Task: estimate the hybrid DFT (HSE06) result for the point defect Ru$_{Cd}$ in cadmium telluride (net spin 0 μB at charge +2 and 1 μB at charge +1).
Answer: transition level above valence band (+2/+1) 0.21 eV and transition level below conduction band (+2/+1) 1.31 eV

Q: What does optB88-vdW//rev-vdW-DF2 give for C$_{2}$H$_{2}$ on Al/Co-terminated CoAl(110) with 4.4 preadsorbed AlCl per nm² (0.91 nm² cell) (remark: the same calculation in rev-vdW-DF2 missed its lab check on clean surfaces)?
A: The adsorption energy (negative if bound) is -2.92 eV and the change in adsorption energy from the clean surface (positive if weaker) is -0.02 eV.

Q: What does r2SCAN with semicore states give for an O atom (bonded to 2 In and 1 Zn at 1.97 to 2.13 Å) in amorphous indium zinc oxide with an atomic In:Zn ratio of 1:3 (defect-free, quenched sample 6) (remark: such values missed their lab check; a learned potential made the glass)?
A: The quadrupole coupling C_Q of ¹⁷O is 2.87 MHz.

Q: What does DFT (PBEsol) give for the band of the O-H stretch of hydrogen-bonded OH bonded to Si (the higher in wavenumber of 2 such; one mode per cell) at the reacting site after the step O-SiMe3* + SiH2(NEt2)2 → O-SiH2(NEt2)* + SiMe3(NEt2) (earlier: SiMe3(NMe2) binds at O-H and loses NMe2 as HNMe2) on α-cristobalite SiO$_{2}$(101) slab bearing 4.9 single silanols (≡Si-OH) per square nanometer of surface (1.6 nm² cell) (remark: the product may have lower forms)?
A: The mean length of the stretching bonds is 0.997 Å.